Tl<sub>2</sub>PbZrSe<sub>4</sub> (C2/c) / r2SCAN+rVV10 / magnetic moment: 0.00 μB per atom